Calculated properties

CaY2Pt9 (space group R-3m)
functional: r²SCAN
smallest platinum–platinum separation d_min: 2.65 Å
dNN(Y–Pt): 3.04 Å
dNN(Ca–Pt): 3.11 Å

Ca2Pt3AuSi4 (space group P-4m2)
functional: r²SCAN
D(EF): 0.36 per eV per atom

MnMg2O4 (space group Cmmm, No. 65)
functional: r2SCAN+U
electric field gradient Vzz at Mg: -0.76 ×10²¹ V/m²
(Vxx − Vyy)/Vzz at the Mg site: 0.92
Mg quadrupolar coupling constant CQ (absolute value): 3.63 MHz
highest-frequency Mg NQR line: 0.974 MHz
electric field gradient Vzz at Mn: 2.54 ×10²¹ V/m²
(Vxx − Vyy)/Vzz at the Mn site: 1

HfZr2PtAu2Al3 (space group Amm2)
functional: r²SCAN
DOS at EF with SOC: 0.31 per eV per atom

Au2AgBa2 (space group P4/mbm, No. 127)
functional: r²SCAN
volume per atom: 31.1 Å³ per atom

VRbFrS3 (space group C2/m, No. 12)
functional: r2SCAN+rVV10
calculated minimum direct band gap: 0.99 eV
calculated band gap in the presence of spin-orbit coupling: 0.89 eV
calculated minimum direct band gap with spin-orbit coupling: 0.99 eV

C22H17As (space group P21)
functional: r2SCAN+rVV10
dNN(C–H): 1.08 Å
smallest carbon–carbon separation d_min: 1.36 Å
dNN(C–As): 1.94 Å

Zn2CuMg4 (space group R-3m, No. 166)
functional: r²SCAN
formation energy from the elements: -0.03 eV atom⁻¹

Ta2NbWB4 (space group Amm2)
functional: r²SCAN
modulus of elasticity in shear: 222 GPa
elastic modulus: 536 GPa
Poisson ratio (ν): 0.21
crystal density: 12.8 g/cm^3
bulk modulus B: 308 GPa
universal anisotropy factor AU: 0.11

SnRh2LaP (space group P4/nmm, No. 129)
functional: r²SCAN
color coordinate L*: 74
a* value: 1
CIE 1976 b* coordinate: 4
C* (CIELAB color): 4

ZnFe9Ge2 (space group I4/mmm, No. 139)
functional: r²SCAN
ħω_p: 5.19 eV
Fermi velocity vF (rms): 5.09 ×10⁵ m/s
electrical resistivity times electron MFP: 11.3 ×10⁻¹⁶ Ω m²
ωp,min: 4.92 eV
maximum plasma frequency: 5.33 eV
best-axis ρλ: 10.1 ×10⁻¹⁶ Ω m²

In7Np (space group Fm-3m, No. 225)
functional: r²SCAN
volume per atom: 26.0 Å³ per atom